Computed values

| Formula | Symmetry | System | Method | Result |
|---|---|---|---|---|
| SrInBi | P63/mmc | on the lattice of SrAgBi | DFT (PBE) | mean distance to the nearest neighbour 3.104 Å; mean distance from the In site to its 3 nearest neighbours 2.856 Å |
| LiSbOSe | R3m | on the lattice of LiSbOS | DFT (PBEsol) | mean distance to the nearest neighbour 2.415 Å; mean distance from the Se site to its 6 nearest neighbours 2.682 Å |
| Ga2In3PAs4 | Imm2, no. 44 | +2.25% [001]/[010] shear strain | DFT (PBE) | mean distance to the nearest neighbour 2.559 Å; shortest distance from P to its first shell of neighbours 2.463 Å; longest distance from P to its first shell of neighbours 2.600 Å |
| SnAgN | P63mc, no. 186 | cell parameters taken from NaSnN | r2SCAN meta-GGA | mean distance to the nearest neighbour 2.391 Å; mean distance from the Ag site to its 3 nearest neighbours 2.849 Å |
| Mn2PSbS6 | - | sheet, on the lattice of Mn2PAsS6 | DFT (PBE) | mean distance to the nearest neighbour 2.221 Å; height between the outermost atoms 3.416 Å; mean distance from the Sb site to its 4 nearest neighbours 2.608 Å |
| Nb2TiWO8 | Pm, no. 6 | +1% strain along [001], no Poisson relaxation | DFT (PBEsol) | mean distance to the nearest neighbour 1.987 Å; shortest distance from W to its first shell of neighbours 1.957 Å; longest distance from W to its first shell of neighbours 2.051 Å |
| Ca2Ag3Ga3 | Pm | +3% biaxial strain in the (010) plane, other dimensions held | DFT (PBE) | mean distance to the nearest neighbour 2.915 Å; shortest distance from Ca to its first shell of neighbours 3.227 Å; longest distance from Ca to its first shell of neighbours 4.000 Å |
| Al2Ti4CN | P-3m1, no. 164 | -1.5% biaxial strain in (0001), no Poisson relaxation | DFT (PBEsol) | mean distance to the nearest neighbour 2.246 Å; shortest distance from C to its first shell of neighbours 2.065 Å; longest distance from C to its first shell of neighbours 2.065 Å |
| HfCoNiSi2 | I-4m2 | +1.5% shear strain between [100] and [001] | DFT (PBEsol) | mean distance to the nearest neighbour 2.348 Å; shortest distance from Hf to its first shell of neighbours 2.835 Å; longest distance from Hf to its first shell of neighbours 3.059 Å |
| GeBiSbS4 | - | two-dimensional (2D) nanosheet, +2% in-plane uniaxial strain perpendicular to the shortest lattice vector | rev-vdW-DF2 | mean distance to the nearest neighbour 2.674 Å; height between the outermost atoms 10.03 Å; shortest distance from S to its first shell of neighbours 2.515 Å; longest distance from S to its first shell of neighbours 3.152 Å; transverse strain in the plane -0.473 % |
| CoPtAl2 | P4/mmm | on the lattice of CoNiAl2 | DFT (PBE) | mean distance to the nearest neighbour 2.455 Å; mean distance from the Pt site to its 8 nearest neighbours 2.567 Å |
| V6CoNi | Pm-3 | +3% uniaxial strain along [001], other dimensions held | DFT (PBEsol) | mean distance to the nearest neighbour 2.377 Å; shortest distance from Ni to its first shell of neighbours 2.576 Å; longest distance from Ni to its first shell of neighbours 2.634 Å |
| AlB5N6 | R32, no. 155 | +1.6% strain along [11-20], no Poisson relaxation | PBE+D3(BJ) | mean distance to the nearest neighbour 1.495 Å; shortest distance from B to its first shell of neighbours 1.419 Å; longest distance from B to its first shell of neighbours 1.532 Å |
| GaInZnTe4 | C2, no. 5 | +3% biaxial strain in (001), no Poisson relaxation | r2SCAN meta-GGA | mean distance to the nearest neighbour 2.698 Å; shortest distance from In to its first shell of neighbours 2.839 Å; longest distance from In to its first shell of neighbours 2.847 Å |
| MnS | R-3m | -3.6% biaxial strain in the (0001) plane, other dimensions held | DFT (PBEsol) | mean distance to the nearest neighbour 2.459 Å; shortest distance from Mn to its first shell of neighbours 2.459 Å; longest distance from Mn to its first shell of neighbours 2.459 Å |
| GeSb2SeTe3 | - | two-dimensional (2D) nanosheet, isotropic in-plane strain of +1.5% | DFT (PBEsol) | mean distance to the nearest neighbour 2.933 Å; height between the outermost atoms 10.49 Å; shortest distance from Te to its first shell of neighbours 2.804 Å; longest distance from Te to its first shell of neighbours 3.202 Å |
| Cd2HgTe3 | P3m1 | +1.5% shear strain between [1-100] and [11-20] | r2SCAN meta-GGA | mean distance to the nearest neighbour 2.838 Å; shortest distance from Hg to its first shell of neighbours 2.844 Å; longest distance from Hg to its first shell of neighbours 2.849 Å |
| WNbCO | Pmma, no. 51 | cell parameters taken from NbWCN | r2SCAN meta-GGA | mean distance to the nearest neighbour 2.098 Å; mean distance from the O site to its 6 nearest neighbours 2.262 Å |
| MoW2O9 | Cmmm, no. 65 | +0.75% [100]/[010] shear strain | DFT (PBE) | mean distance to the nearest neighbour 1.911 Å; shortest distance from W to its first shell of neighbours 1.911 Å; longest distance from W to its first shell of neighbours 1.926 Å |
| PtSi5C5Sn | P3m1 | +2.4% uniaxial strain along [1-100], other dimensions held | DFT (PBEsol) | mean distance to the nearest neighbour 1.940 Å; shortest distance from C to its first shell of neighbours 1.848 Å; longest distance from C to its first shell of neighbours 2.180 Å |
| GaAl2In2P5 | C2, no. 5 | cell parameters taken from In2Al2GaAs5 | DFT (PBEsol) | mean distance to the nearest neighbour 2.487 Å; mean distance from the P site to its 4 nearest neighbours 2.528 Å |
| GaAuS2 | P3m1, no. 156 | cell parameters taken from InGaS2 | r2SCAN+D3(BJ) | mean distance to the nearest neighbour 2.346 Å; mean distance from the Au site to its 4 nearest neighbours 2.361 Å |
| ScTaS2 | P-3m1 | +4.5% biaxial strain in the (11-20) plane, other dimensions held | DFT (PBE) | mean distance to the nearest neighbour 2.624 Å; shortest distance from Ta to its first shell of neighbours 2.599 Å; longest distance from Ta to its first shell of neighbours 2.612 Å |
| Sc2Te3 | - | sheet, +2% uniaxial strain along a shortest lattice vector | DFT (PBE) | mean distance to the nearest neighbour 2.886 Å; height between the outermost atoms 6.854 Å; shortest distance from Te to its first shell of neighbours 2.845 Å; longest distance from Te to its first shell of neighbours 3.088 Å; transverse strain in the plane -0.455 % |